Within r²SCAN, BeZnGe2N4 (Ama2, #40) is found to have a hole mass (harmonic mean over directions) of 1.272 m_e and an energy relative to the I-4 order of 68.87 meV/atom.